First-principles data

formula & symmetry & theory & net magnetization [Bohr magnetons per atom] \\
\hline
PtOsO4 & #65 & DFT-PBEsol & 0.00 \\
Ca4PH3I2 & #166 & DFT-r2SCAN & 0.00 \\
LuSF & #198 & DFT-r2SCAN & 0.00 \\
SrRu4As12 & #204 & DFT-r2SCAN & 0.00 \\
Sr2Ga2I & P63/mmc & r2SCAN+rVV10 & 0.00 \\
LaNiAl4 & #63 & DFT-r2SCAN & 0.00 \\
MgTlBiH & P4/nmm & DFT-r2SCAN & 0.00 \\
Mg2HfAl5B4 & #187 & DFT-PBEsol & 0.00 \\